DFT results

Compound  Space group  Case  Functional  Remark  Result  measured
cubic YIn₃Te₄  Pm3̄m  -  r²SCAN+rVV10  -  magnetization M 0.00 μB/atom  -
NH3 on a Si–Ge dimer of Si(100) at −2% strain  -  -  CCSD(T) embedded in MP2  -  non-dissociative binding energy 1.31 eV; ΔE‡ for H migration 0.877 eV; dissociated-state binding energy Eb 2.33 eV; energy released by dissociation (−ΔE_diss) 1.02 eV  -
WS₂:Nb ([Nb] = 10^17.4 cm⁻³, growth temperature 650 °C, anion share 0.3)  -  -  VASP (PBEsol with hybrid band edges)  -  log10 of the p-type carrier density in 1/cm³ 16.57; decimal logarithm of the solubility in atoms per cubic centimetre 19.88; supersaturation (μ − μ_sat) -0.763 eV  -
monoclinic La₄Ni₂CdSn  P2₁/m  interstitial hydrogen  r²SCAN  -  H binding energy (one added atom) 0.82 eV; excess volume of the cell with one added H atom over the pristine cell 2.4 Å3; net cell magnetic moment change ΔM for one added H atom 0.00 μ_B  -
tetragonal PbO₂  P4₂/nmc  -  HSE06+D3  -  magnetization M 0.00 μB/atom  -
(Ta, O)-codoped MoSe₂ (10^20.7 and 10^16.3 cm⁻³, respectively) grown at 1100 °C with anion share 0 under a hydrogen partial pressure of 10^−4 bar and post-annealed at 675 °C  -  -  Ours   (r²SCAN)  in holes, at the solubility limit  doping limit in cm⁻³ (log10) 20.98  -
Cu₂O:Mg ([Mg] = 10^19.85 cm⁻³, growth temperature 835 °C, anion share 1)  -  -  VASP (PBEsol)  -  acceptor level EA 0.145 eV  -
CaSnO3  R3c  -  r²SCAN+rVV10, averaged at 300 K  -  mean hole effective mass mh* 2.46 m₀  -
orthorhombic TlBiF₈  Cmmm  -  HSE06  -  theoretical bandgap 3.60 eV  -
orthorhombic SrAl₂S₄  Cccm  -  r²SCAN+rVV10  -  E_f -1.70 eV per atom  -
monoclinic Ni₃RhAs₈  P2/m  -  r²SCAN  -  E_f -0.34 eV per atom  -
BaCCl  C2/m  -  r²SCAN  -  cell volume per atom 27.8 Å³/atom  -
orthorhombic Ba(OH)Br  Pnma  -  r²SCAN  -  magnetization M 0.00 μB/atom  -
trigonal Zr₂HSe  P3m1  face: (0 0 1)  a learned potential, on slabs that it relaxed and DFT didn't  -  Wulff-averaged surface energy from slabs optimized by a machine learning interatomic potential without DFT relaxation 1.06 J m⁻²; Wulff area fraction of the main facet family from slabs relaxed with a machine-learning potential but not with DFT 87 %; flatness of the equilibrium crystal shape from slabs relaxed with a machine-learning potential rather than DFT 1; elongation of the equilibrium crystal shape from slabs relaxed with a machine-learned potential rather than DFT 1.1; Wulff shape sphericity (MLIP-relaxed slabs, no DFT relaxation) 0.85; A({001})/A_total in the Wulff construction (slabs relaxed by MLIP only, not DFT) 11 %  -
Pt2Ge  I4/mmm  -  r²SCAN  -  E_f -0.43 eV per atom  -
Na4Sn2Si3O12  R-3c  -  r²SCAN  -  cell volume per atom 12.3 Å³/atom  -
Ge:Ga ([Ga] = 10^19.35 cm⁻³) grown at 800 °C  -  -  VASP (PBEsol with hybrid band edges)  in holes, at the solubility limit  doping limit in cm⁻³ (log10) 20.58  -
InGaO₃ II  -  -  HSE06  -  theoretical minimum vertical gap between the valence and conduction bands 3.58 eV  InGaO3 (β-Ga2O3 type, C2/m): band gap 3.3 eV (approximate)
orthorhombic YNiCu  Imm2  -  r²SCAN  -  magnetization M 0.00 μB/atom  -
trigonal KLaBe₃O₅  P321  -  r²SCAN+rVV10  -  E_f -2.77 eV per atom  -
trigonal PbTiGeO₆  P312  -  r²SCAN+rVV10  -  cell volume per atom 11.1 Å³/atom  -
trigonal Na₃Y₂Th  P3̄m1  -  r²SCAN  -  magnetization M 0.00 μB/atom  -
Br/Ge₄/CN stack at −1.5% strain and 1.9E13 electrons/cm²  -  -  Quantum ESPRESSO (PBE, charged gate)  -  Stark-induced change in the band gap 7 meV; CET 1.38 nm  -
monoclinic ThOI₂  C2/m  -  HSE06  -  theoretical bandgap 3.34 eV  -